Within G0W0 with the Bethe-Salpeter equation (from r2SCAN), CaAuTiNbO6 (R3) is found to have an energy of the lowest direct exciton by G0W0 and the Bethe-Salpeter equation of 2.83 eV and a calculated binding energy of the exciton that the optical gap counts of 0.34 eV. Within DFT-r2SCAN, SiPS (Pnma) is found to have a net magnetic moment of 0.0 μB per atom. Within DFT-r2SCAN, K13Sr6O6 (P4/mmm) is found to have a shear modulus of 6 GPa and a Young's modulus of 15 GPa. BaSr2V2O8 (R-3m) was studied in DFT-HSE06, where its calculated least direct gap equals 5.48 eV. Within DFT-HSE06, K6Mg3As4S12 (I-43d) is found to have a net magnetic moment of 0.0 μB per atom. Tl4SrPbTi2S8 (P2) was studied in r2SCAN+rVV10, where its shear modulus equals 10 GPa and its Young's modulus equals 26 GPa. The (013) facet of RuIr2ZnGa2Ge2 (Pnna) was studied in DFT-r2SCAN, where its surface energy equals 1.5 J/m². Within linear response in r2SCAN, cobalt nickel zinc silicide (CoNi4Zn2Si8) (C2/m) (spin-orbit: if heavy) is found to have an electron-phonon coupling λ of 0.42. Within r2SCAN+U, KFePtO4 (P21/m) is found to have a density of 5.78 g/cm³ and an energy above competing phases of -16 meV/atom. Within DFT-r2SCAN, ScZrTa2N4 (P-3m1) is found to have a density of 10.46 g/cm³, an energy above competing phases of 82 meV/atom and a states at Fermi level of 0.37 per eV per atom. Within DFT-r2SCAN, the (017) facet of Ag3Au3In intermetallic (Imm2) is found to have a surface energy of 0.8 J/m². The (331) surface of AcHO (F-43m) was studied in DFT-r2SCAN, where its surface energy equals 0.8 J/m².